Calculated properties

monoclinic Mg(ClO4)2·2H2O(100) surface (C2/m, no. 12), outermost layer O, subsurface O and 2 H, from the bulk band edges
functional: DFT-HSE06
IP: 9.4 eV

monoclinic Sc5YN6 (C2/m, no. 12), neutral Sc vacancy (V_{Sc}), at (0, 0.33, 0), Wyckoff 4g, in the Sc-rich regime
functional: DFT-r2SCAN
ΔEf: 8.6 eV

rhombohedral CuAg3O2(11-20) surface (R-3m, no. 166), outermost layer a half layer of Ag, subsurface AgCuO2, from the bulk band edges
functional: DFT-HSE06
EA: 3.6 eV

Ge2SiS4 (P21/c), Ge and Si on each other's sites, charge: 0
functional: r²SCAN+rVV10
energy cost of swapping two nearby atoms: 1.65 eV

ZnBeTe2 (Pmn21), (010) surface, ending in Te over Zn, from the bulk band edges
functional: r²SCAN+rVV10
EA: 3.0 eV

β-FeTiH(001) surface (Pmma, no. 51), outermost layer 2 H, subsurface Ti
functional: DFT-r2SCAN
work function: 4.2 eV

monoclinic ZrO2 (P21/c), Ge on Zr's site next to Ge on Zr's site
functional: DFT-r2SCAN
metastable (-/0) defect level above the top of the valence band: 3.30 eV
metastable (2-/-) defect level above the top of the valence band: 2.69 eV
metastable (3-/2-) defect level above the top of the valence band: 3.73 eV
metastable (4-/3-) defect level above the top of the valence band: 3.17 eV

SrCa2O3 (P-3m1), O vacancy, site 1b at 0 0 0.5
functional: r²SCAN with HSE06 band edges
remark: further charges may be stable
E_ZPL (electron capture, initial charge +2): 2.73 eV
dFC (electron capture, initial charge state +2): 0.83 eV
average phonon energy for electron capture in charge state +2: 52 meV
lower bound on the HR factor for electron capture at charge +2: 16.0
configuration-coordinate crossing-point barrier for electron capture by the +2 charge state: 1.09 eV
free-to-bound emission peak (radiative electron capture, initial q = +2): 1.90 eV